Simulation summary

LiLuF4 (P21/c) by r2SCAN meta-GGA => heat of formation -3.95 eV per atom